Simulation summary

| Crystal | Case | Theory | Remark | IR intensity per cell with the field normal to the surface [km/mol] |
|---|---|---|---|---|
| α-cristobalite SiO2(101) with a single-silanol density of 4.9 nm⁻² | band of the O-H stretch of hydrogen-bonded OH bonded to Si (the higher in wavenumber of 2 such; one mode per cell) at the reacting site before the step Zr-O-H* + HfCl4 → Zr-O-HfCl3* + HCl (earlier: ZrCl4 binds at O-H and loses Cl as HCl, then H2O replaces the grafted group's Cl with OH, releasing HCl (three times)), computational cell 1.6 nm² in area | PBEsol | not checked against measurements | 400 |
| a-InGaZnO4 (6.9 OH/nm²) | band of the Al-O stretch of OH bonded to Al and In (mixed with the Al-O stretch of OH bonded to Al and Zn; one mode per cell) at the reacting site after the step O-AlCl2* + H2O → O-AlCl(OH)* + HCl (earlier: AlCl3 monomer binds at O-H and loses Cl as HCl), computational cell 1.2 nm² in area | PBEsol | not checked against measurements; one small patch, and a learned potential made the glass; the product may have lower forms | 5.6 |
| otherwise H-covered Si(110) | band of the bend of SiH bonded to three Si (6 modes per cell) beside the reacting site before the step SiHCl3(g) → SiHCl2* + Cl* (at two bonded surface atoms (bare Si and bare Si)), 1.3 nm² cell | r2SCAN+rVV10 | not checked against measurements | 3.7 |
| β-Si3N4(0001) surface terminated with 6.0 NH2 and 6.0 NH per nm² | band of the twist of NH2 bonded to Hf and Si (one mode per cell) at the reacting site after the step N-H* + Hf(NMe2)4 → N-Hf(NMe2)3* + HNMe2, computational cell 1.5 nm² in area | r2SCAN+rVV10 | not checked against measurements; the product may have lower forms | 2.4 |